Simulation summary

Crystal, Symmetry, Method, Remark, Formation enthalpy [eV atom⁻¹]
monoclinic ordered TaSe₁.₇₅S₀.₂₅, "Cm, #8", PET-MAD-S 1.6 (machine-learned potential), doubtful: it includes the strain energy of another functional's geometry, -0.94
monoclinic Ta₂WMo₂S₁₀, "Cm, #8", rev-vdW-DF2, doubtful: it includes the strain energy of another functional's geometry, -1.13